Simulation summary

orthorhombic HfVZrCrN4 [Pmm2]; TM; volume: 10.4 Å³/atom